DFT results

rev-vdW-DF2 run on Ta in place of one Co atom 4.0 Å below the ferromagnetic Co(0001) surface finished: height of Ta relative to the top atomic plane of the clean surface = -3.94 Å, distance of Ta from the ideal lattice position = 0.03 Å, Ta–Co NN distance = 2.52 Å, Ta Bader charge = 1.07 e, change in slab magnetic moment = -5.1 Bohr magnetons, maximum host-atom displacement Δr_max = 0.11 Å
rev-vdW-DF2 run on single Ta_Si defect in the first atomic layer of Co/Si-terminated CoSi2(110) finished: height of Ta relative to the top atomic plane of the clean surface = 0.17 Å, distance of Ta from the ideal lattice position = 0.22 Å, Ta–Co NN distance = 2.36 Å, Ta–Si NN distance = 2.65 Å, Ta Bader charge = 1.05 e, maximum host-atom displacement Δr_max = 0.14 Å